Task: estimate the detailed balance with unit sticking on r2SCAN+rVV10//rev-vdW-DF2 result for SiFI3 on the Si/Ti-terminated C54 TiSi2(131) surface (a < b < c setting) (remark: the same calculation in rev-vdW-DF2 missed its lab check on binding energies; an adsorbate has partly split; close to its periodic image, so may depend on the cell's size; some starts fell apart, so it may be short-lived).
Answer: log10 of the desorption rate constant in s⁻¹ at 200 °C -10.1, log10 of the desorption rate constant in s⁻¹ at 300 °C -5.5 and log10 of the desorption rate constant in s⁻¹ at 400 °C -2.3

Q: What does harmonic transition-state theory on rev-vdW-DF2 give for the reaction Ru(chd)(CO)3* → Ru(CO)3* + chd* on Al-terminated RuAl(100) precovered with 4.3 C2H5 per nm² (1.61 nm² cell, chd: 1,3-cyclohexadiene) (remark: this method missed its lab check on clean surfaces' barriers; any barrier to entering the layer is left out; may be too fast, as any rise to the separated fragments isn't counted)?
A: The log10(s_r) at 300 °C, with s_r the reactive sticking coefficient without blocking by the layer is -7.5.

Q: What does r2SCAN molecular dynamics give for one impact of a neutral 25 eV He atom on HfO2(-111) (monoclinic, fluorinated, 18.3 F/nm²) (θ = 0°, impact point 0.1 Å from the uppermost Hf atom, impact parameter 0.54 Å to an F at +1.8 Å and 0.10 Å to an Hf at 0 Å relative to the top, T_s = 0 K, depth positive below the highest host atom, negative above) (remark: one trajectory, not a mean)?
A: The lattice kinetic energy of the slab at time 0.4 fs is 0.00 eV, the lattice kinetic energy of the slab at time 2.2 fs is 0.00 eV, the lattice kinetic energy of the slab at time 4.1 fs is 0.00 eV, the lattice kinetic energy of the slab at time 6.2 fs is 0.46 eV, the lattice kinetic energy of the slab at time 7.2 fs is 1.77 eV and the lattice kinetic energy of the slab at time 9.4 fs is 5.54 eV.

Task: estimate the HSE06+rVV10 on r2SCAN+rVV10 geometries result for one rhenium atom on an unsupported 1T-PtSe2 monolayer with two selenium vacancies, one on each side, at the closest possible distance (relaxed adsorbed position, 46 atoms per periodic cell of the sheet).
Answer: highest occupied eigenvalue aligned to the electrostatic vacuum potential on the atom's side -5.63 eV and E_LUMO vs. vacuum level on the side with the atom -4.49 eV

Task: estimate the LAK on r2SCAN geometries result for an O atom (bonded to 3 In and 1 Zn; 3.34 Å from the defect) at an O vacancy with one H 3.6 Å away (charge -1; as H on metal; the missing O was bonded to 3 In and 1 Ga; the metals nearest to the vacant site are Zn at 1.5 Å, Ga at 1.6 Å, In at 2.5 Å, Zn at 2.8 Å and Zn at 3.5 Å) in amorphous 3:1:2 indium-gallium-zinc oxide (remark: such values missed their lab check; a learned potential made the glass; it may ionize in a larger cell; metals trap two of the electrons, and in HSE06 such forms are almost never as stable as charge +1).
Answer: ¹⁷O quadrupole coupling constant (C_Q) -3.44 MHz

Q: What does DFT (r2SCAN) give for an In atom (neighbours O at 2.07, 2.17, 2.19 and 2.20 Å; H at 1.87 Å; nearest metal In at 3.04 Å; 1.87 Å from the defect) at interstitial H (charge -1; as H on metal; nearest metals In at 1.9 Å, In at 2.0 Å, Zn at 2.7 Å, In at 3.2 Å and In at 3.4 Å) in amorphous ternary oxide containing indium and zinc in a mole ratio of 5 to 1 (remark: not checked against measurements; a learned potential made the glass; usually not the lowest form at this charge; without the cell's charged background, about 0.2 eV higher per unit of positive charge; with the core hole its sign may differ)?
A: The In 1s BE shift (initial state only) vs. mean In BE of the defect-free film is 0.41 eV and the defect-induced initial-state shift in the In 1s binding energy of the same atom is -0.30 eV.

Task: estimate the r2SCAN on r2SCAN+rVV10 geometries result for an O atom (in C10H10LaO3; bonded to 2 O) of the adsorbed product of the step O-La(C5H5)2* + O3 → O-La(C5H5)(C5H5O3)* (earlier: LaCp3 binds at O-H and loses Cp as CpH) on α-cristobalite SiO2(101) with 4.9 single silanols per nm² (coverage 0.61 per nm²) (remark: the product may have lower forms).
Answer: initial-state Bader charge of O (no core hole) -0.06 e

Q: What does DFT (r2SCAN) give for an H on metal at an O vacancy holding one H (charge +1) in amorphous In-Ga-Zn oxide (In:Ga:Zn = 2:1:3) (remark: such values missed their lab check, which had only other elements; a learned potential made the glass; some sites include a lasting rearrangement of the glass)?
A: The ²H nuclear quadrupole coupling constant C_Q (mean absolute value, 21 sites) is 0.051 MHz, the min abs(C_Q) for ²H over 21 sites is 0.033 MHz, the largest ²H NMR quadrupolar coupling magnitude C_Q in a set of 21 sites is 0.087 MHz, the site-to-site variation in the absolute ²H quadrupole coupling constant C_Q (1σ, 21 sites) is 0.014 MHz, the magnitude of the ²H quadrupole coupling constant C_Q (e²qQ/h), mean of 3 sites bonded to 1 Ga and 1 Zn is 0.068 MHz and the mean ²H abs(C_Q), 6 sites bonded to 2 In is 0.044 MHz.

Q: What does ωB97M-V//ωB97X-D3(BJ) give for the gas-phase ion-pair formation e⁻ + Sn(iPr)(NMe2)2 → Sn(iPr)(NMe2)⁻ + NMe2⁺ (rearranged) + e⁻ (remark: not checked against measurements)?
A: The minimum energy thermochemically required for the reaction at 0 K is 6.30 eV.

Q: What does DFT (r2SCAN) give for a vacancy–H defect pair (Vac_B–H_i) in zinc-blende boron monoarsenide (charge 0, C3v symmetry, local vibrational mode: the highest of 2, mainly a stretch of As-H) (remark: the curve has a second well; the neighbours' giving way would lower it by roughly 1%)?
A: The 1D anharmonic fundamental frequency along this mode is 1904 1/cm, the anharmonic v = 0 → 2 transition wavenumber is 3509 1/cm, the anharmonic v = 0 → 1 transition wavenumber on deuteration (H → D) is 1407 1/cm, the frequency ratio r = ω_H/ω_D including anharmonicity is 1.353 and the (ν_anh − ν_harm)/ν_harm is -10.8 %.

Q: What does binary-encounter-Bethe (BEB) theory on G0W0 levels//ωB97X-D3(BJ) give for gaseous BCl2(NHtBu) (name: (tert-butylamino)dichloroborane) (remark: not checked against measurements)?
A: The incident electron energy at maximum ionization cross section is 72 eV.

Q: What does PW6B95-D3(BJ)//ωB97X-D3(BJ) give for the gas-phase protolysis Cu(acac)2 + HN(CH3)2 → Cu(N(CH3)2)(acac) + Hacac (Hacac: acetylacetone (enol), acac: acetylacetonate) (remark: the same calculation in ωB97M-V missed its lab check on activation energies; the saddle lies below the separated products)?
A: The enthalpy of the doublet transition state relative to the separated reactants at 298 K is 75.0 kJ mol⁻¹.

Task: estimate the r2SCAN on HSE06 geometries result for a N–P defect pair (N_P–P_In) in indium monophosphide (charge +1, spin 1/2, about C3v symmetry, nucleus: N with 3 In at 2.21 Å, part of the defect and with the most spin) (remark: this charge is never the stable one).
Answer: C_Q(¹⁴N) 2.56 MHz and spin density integrated over the atom's Voronoi cell 0.832 electrons

Q: What does hybrid DFT (HSE06) give for an Ag–vacancy defect pair (Ag_Zn–Vac_Zn) in zinc monoxide (charge -2, spin 1/2, about Cs symmetry, nucleus: O with 3 Zn at 1.93 to 1.94 Å and 1 Ag at 2.39 Å, 2.39 Å from the atom with the most spin, mean of 2 alike)?
A: The p-orbital spin population in the atom's PAW sphere is 0.061 electrons.

Q: What does DD-r2SCAN give for the Cu interstitial in zinc-blende Si0.5Ge0.5 (F-43m) (ordered compound, not a random alloy, M_tot(q = +1) = 0 μB, M_tot(q = 0) = 1 μB) (remark: such values missed their lab check)?
A: The 0 K emission peak width (FWHM) for capture of a CBM electron by the +1 charge state is 0.05 eV and the free-to-bound emission linewidth at 0 K (hole capture in charge state 0) is 0.06 eV.

Task: estimate the harmonic transition-state theory on r2SCAN+rVV10//rev-vdW-DF2 result for the reaction Si2H6* → SiH3SiH2* + H* on Si-terminated Mo3Si(110) precovered with 3.7 N(CH3)2 per nm² (1.35 nm² cell) (remark: the same calculation in rev-vdW-DF2 missed its lab check on clean surfaces' barriers; the layer rearranges into a higher form than its reference, and a lower one may exist; an adsorbate has partly split; the saddle has no imaginary mode on a rigid slab; the search may have missed a lower arrangement of the layer).
Answer: base-10 logarithm of the per-site reverse rate constant in s⁻¹ at 300 °C and unit coverages 8.8

Task: estimate the HSE06-D3(BJ)//r2SCAN+rVV10 result for the reaction NH3(g) → NH2* + H* (dissociative adsorption; NH2 goes to the In adatom and H to the N rest atom) at an adatom and the nearest rest atom (bare In and bare N) on clean InN(000-1)-2×2 with In adatoms (1.30 nm² cell) (remark: r2SCAN+rVV10 missed its lab check on barriers).
Answer: activation barrier from the adsorbed state 0.17 eV, apparent barrier referenced to separated reactants -1.03 eV and energy barrier of the reverse step 1.63 eV

Task: estimate the r2SCAN ΔSCF on r2SCAN+rVV10 geometries result for a Co atom (bonded to 3 C and H, and to N of the surface) of intact adsorbed CoCp(CO)2 on pristine TiN (100) facet (at a coverage of 0.86/nm²) (remark: its lab check passed, but had no case like this; partly dissociated, with a bond stretched by over 18%; its calibration, in a metal, may not carry over; less sure for a transition metal in a compound).
Answer: BE(Co 2p3/2) relative to the Fermi edge with single-line experimental calibration 779.26 eV

Q: What does DFT (r2SCAN) give for an O atom (neighbours Zn at 1.88 Å (which has 4 O), Zn at 2.04 Å (4 O), In at 2.24 Å (6 O), In at 2.30 Å (5 O); 2.37 Å from the defect) at interstitial H (charge -1; as H on metal; nearest metals Zn at 1.6 Å, In at 1.8 Å, Zn at 2.4 Å, Zn at 2.9 Å and Zn at 3.1 Å) in amorphous ternary oxide containing indium and zinc in a mole ratio of 1 to 2 (remark: such values missed their lab check; a learned potential made the glass; usually not the lowest form at this charge)?
A: The ¹⁷O quadrupole coupling constant (C_Q) is 3.51 MHz and the asymmetry η_Q of the quadrupole coupling tensor is 0.51.

Task: estimate the r2SCAN-D4//ωB97X-D3(BJ) result for the precursor complex for gas-phase conversion of MoO2Br2 and Si(NH2)4 into MoO2(NH2)Br and SiBr(NH2)3 (singlet; second reactant: a molecular model of an amino group; surface modeled: silicon nitride) (remark: not checked against measurements).
Answer: 298 K enthalpy referenced to the isolated reactants -92.8 kJ mol⁻¹

Task: estimate the ωB97M-V/SMD//B3LYP-D4 result for Si–N bond scission by NH4⁺/HF2⁻ in water for the Si(NHSiH3)(NH2)2-NH2 cluster model of silicon nitride (associative reaction path, 1 M etchant as a preformed complex, 3 added explicit waters) (remark: this method missed its lab check; the change with temperature is unreliable; ωB97M-V's Si-N barriers are far below those from measured etch rates).
Answer: free energy of activation ΔG_act (80 °C, max. rise from reactants or any prior minimum) 30.6 kJ mol⁻¹ and common logarithm of the transition-state theory (TST) rate per bond per second with 1 molar pre-associated etchant at 80 °C 8.3

Task: estimate the r2SCAN+rVV10 result for a single Al atom adsorbed on monolayer 1T-PtS2 (remark: this method missed its lab check on metal adatoms; one such structure, met by chance).
Answer: adsorption energy vs. the gas-phase atom in the incorporated or restructured geometry -4.608 eV

Task: estimate the r2SCAN ΔSCF result for an O atom (neighbours Ga at 1.84 Å (which has 4 O), Zn at 1.92 Å (4 O), Zn at 2.15 Å (4 O), Zn at 2.32 Å (4 O); 2.53 Å from the defect) at an O vacancy holding one H (charge +1; as H on metal; the missing O was bonded to 4 Zn; nearest metals Zn at 1.7 Å, Zn at 2.0 Å, Zn at 2.2 Å, Zn at 2.7 Å and Zn at 3.2 Å) in amorphous ternary oxide containing gallium and zinc in a mole ratio of 1 to 2 (remark: not checked against measurements; a learned potential made the glass; without the cell's charged background, about 0.2 eV higher per unit of positive charge).
Answer: O 1s binding energy relative to the average for oxygen in the defect-free film -0.15 eV

Q: What does ωB97M-V/SMD//B3LYP-D4 give for the aqueous cleavage of the Si-C bond of Si(OH)F2-CH3 (a cluster model of a low-k organosilicate) by H3PO4 (3 further explicit waters, etchant at 1 mol/L, associative path) (remark: this method missed its lab check)?
A: The ΔG‡ component at 25 °C from the electronic energy in vacuum is 39.7 kJ mol⁻¹, the continuum solvation term of the activation Gibbs energy ΔG‡ at 25 °C is 60.2 kJ mol⁻¹, the ZPE part of the Gibbs barrier (25 °C) is 4.4 kJ mol⁻¹, the thermal enthalpy correction to ΔG‡ (excluding ZPE) at 25 °C is -6.4 kJ mol⁻¹ and the entropic barrier −TΔS‡ at 25 °C is 68.1 kJ mol⁻¹.

Task: estimate the r2SCAN+rVV10//rev-vdW-DF2 result for the reaction CH3N(CH2)CH2* → CH3NCH2* + CH2* on Al/Cu-terminated θ-CuAl2(101) (remark: not checked against measurements).
Answer: surface reaction energy ΔE, each adsorbate in its own cell -0.47 eV

Task: estimate the DFT (PBEsol) result for cation-codoped polar orthorhombic ZrO2 containing Y (6.25% of cation sites) and Nb (6.25% of cation sites) ((001) film biaxially strained by +2%, one Zr28Y2Nb2O64 SQS, P reversal in 32 f.u., lowest path found, path unconstrained) (remark: not checked against measurements; the path passes a structure below both polar states; its saddle is one of uniform reversal).
Answer: barrier height for polarization switching 10.3 meV per formula unit

Task: estimate the LC-ωPBE-D3(BJ)/SMD//B3LYP-D4 result for the aqueous cleavage of the Si-N bond of SiCl(OH)2-NHSiH3 (a cluster model of nitride with leftover Cl) by H2F3⁻ (3 additional explicit water molecules, 1 M etchant, associative mechanism) (remark: this method missed its lab check; the change with temperature is unreliable; ωB97M-V's Si-N barriers are far below those from measured etch rates).
Answer: log₁₀(k_TST/s⁻¹) per bond (80 °C, [etchant] = 1 M) 5.1

Task: estimate the hybrid DFT (HSE06) result for Os substituting for Ti in tetragonal strontium titanium oxide (I4/mcm) (charge +2, spin 1, about C1 symmetry, nucleus: Ti with 6 O at 1.88 to 2.01 Å, 3.94 Å from the atom with the most spin) (remark: hardly checked against measurements for such a metal; some of the distortion may be the host's own).
Answer: ⁴⁷Ti hyperfine matrix eigenvalue with the smallest absolute value 0.75 MHz, intermediate-magnitude principal value of the ⁴⁷Ti hyperfine tensor 0.83 MHz, largest-magnitude principal value of the ⁴⁷Ti hyperfine tensor 0.84 MHz and core-polarization contribution to the ⁴⁷Ti isotropic hyperfine coupling 0.16 MHz

Q: What does PBE0-D3(BJ)/SMD//B3LYP-D4 give for the cleavage of the Si–N bond by H3PO4 in water for the SiF3-NHSi(CH3)3 cluster model of SiCN (3 additional explicit water molecules, 1 M etchant, associative mechanism) (remark: this method missed its lab check; the change with temperature is unreliable; rough, as its top isn't a saddle; ωB97M-V's Si-N barriers are far below those from measured etch rates)?
A: The log₁₀(k_TST/s⁻¹) per bond (80 °C, [etchant] = 1 M) is 3.6 and the log₁₀(k_TST/s⁻¹) per bond (160 °C, [etchant] = 1 M) is 5.5.

Q: What does PBEsol on r2SCAN+rVV10 geometries give for perovskite-phase KTaO3 ((110) film at -2% biaxial strain, space group Cmmm, pseudocubic axes a ≤ b) (remark: not checked against measurements)?
A: The site-averaged aa component of the O Born effective charge tensor is -3.28 e, the average O Born charge Z* parallel to b is -3.28 e and the mean Born effective charge Z*_cc of O is -3.33 e.

Task: estimate the DFT (r2SCAN) result for a C–Y defect pair (C_O–Y_Al) in alpha-aluminium oxide (R-3c) (charge +3, C1 symmetry, local vibrational mode: the highest of 2, mainly a stretch of O-C) (remark: its lab check passed, but had no case like this).
Answer: harmonic frequency ω 1116 1/cm, harmonic frequency with ¹³C substituted for ¹²C at the defect C atom 1086 1/cm and harmonic vibrational frequency with ¹⁸O substituted for ¹⁶O at an O site 1.41 Å from the defect C atom 1101 1/cm

Task: estimate the PBEsol ΔSCF on r2SCAN geometries result for Se on As's site next to Zn on Ga's site in zinc-blende GaAs (F-43m) (charge 0, atom: Se with 3 Ga at 2.52 to 2.53 Å and 1 Zn at 2.58 Å, part of the defect) (remark: such values missed their lab check, which had only other elements; one k-point can split like atoms by about 0.3 eV).
Answer: Se 3d XPS chemical shift vs. Se on the As site (q = +1) -0.37 eV